hcp Co | PBEsol+SOC | N(E) within ~0.2 eV of E_F: 0.867 states/eV per atom | maximum atom-resolved spin moment: 1.583 μB | largest orbital moment magnitude on any atom: 0.067 μB [measured: ordered moment = 1.72 μB (for Co, 0 K, neutron diffraction)]
BaGa₂O₄ in C2 | SevenNet-0 (machine-learned potential) | θ_D^el: 330.3 K
Ag₂CdSiSTe₃ in Cm | r2SCAN meta-GGA | E_form: -0.29 eV atom⁻¹
AuBrCl in P2₁/m | vdW-DF3-opt2 | E_form: -0.32 eV atom⁻¹